{"compound": "anatase TiO2", "space_group": "I41/amd", "system": "Mg on Ti's site next to N on O's site, charge 0, spin 1/2, about Cs symmetry, nucleus: Ti with 5 O at 1.77 to 2.06 Å and 1 N at 2.02 Å, 2.02 Å from the atom with the most spin", "method": "r2SCAN on HSE06 geometries", "remark": "in a test radical the isotropic part was over 25% off the all-electron value", "isotropic ⁴⁷Ti hyperfine coupling a [MHz]": 4.69, "axial ⁴⁷Ti hyperfine coupling b (A∥ = a + 2b) [MHz]": 0.41}
{"compound": "tetragonal SrTiO3", "system": "substitutional ruthenium impurity at the titanium site (Ru_Ti), charge +2, spin 1, about C1 symmetry, nucleus: Ti with 6 O at 1.88 to 2.01 Å, 3.93 Å from the atom with the most spin", "method": "DFT-HSE06", "remark": "hardly checked against measurements for such a metal; some of the distortion may be the host's own", "isotropic ⁴⁷Ti hyperfine coupling a [MHz]": 0.65, "axial ⁴⁷Ti hyperfine coupling b (A∥ = a + 2b) [MHz]": -0.01}
{"compound": "monoclinic HfO2", "space_group": "P21/c, monoclinic", "system": "nitrogen-titanium pair (N_i–Ti_Hf), charge 0, spin 1/2, about C1 symmetry, nucleus: Ti with 7 O at 1.94 to 2.54 Å and 1 N at 2.04 Å, part of the defect, 2.04 Å from the atom with the most spin", "method": "r2SCAN on HSE06 geometries", "remark": "transition-metal guests' couplings missed their lab check; this charge is never the stable one; much of the isotropic part may be the PAW potential's error; the orbital term is left out, and may be large; in a test radical the isotropic part was over 25% off the all-electron value", "isotropic ⁴⁷Ti hyperfine coupling a [MHz]": 4.25}